Computed values

* hexagonal Mn4SnSb3 in P63/mmc: r²SCAN formation energy from the elements -0.18 eV per atom
* monoclinic Na2GeOsO6 in P21/c: r²SCAN formation energy from the elements -1.54 eV per atom
* Eu2InN in Cmcm: r²SCAN formation energy from the elements -0.92 eV per atom
* monoclinic RbFeF3 in C2/m: r2SCAN+rVV10 formation energy from the elements -2.69 eV per atom
* tetragonal Cs2KMnF6 in I4/mmm: PBE formation energy from the elements -2.72 eV per atom
* hexagonal Y2RuZn3 in P63/mmc: r²SCAN formation energy from the elements -0.41 eV per atom
* monoclinic Rb4CO2(C2O4)2 in P2/m: r²SCAN formation energy from the elements -1.60 eV per atom
* rhombohedral Fe4NiAl8 in R-3m: r²SCAN formation energy from the elements -0.21 eV per atom